Q: What does DFT (r2SCAN) give for NaZn2Ta2F15 in R-3c?
A: The volume is 14.5 Å³ per atom.

Task: estimate the DFT (r2SCAN) result for a (1 2 1)-oriented surface of Ni11Fe2O14 in P-1.
Answer: surface energy 1.09 J/m²

Q: What does DFT (r2SCAN) give for KSr2Nb3Os8Sn5 in P4/mmm?
A: The volume is 22.2 Å³ per atom.

Task: estimate the DFT (r2SCAN) result for the (011) surface of SrAs in Immm.
Answer: surface energy 0.41 J/m²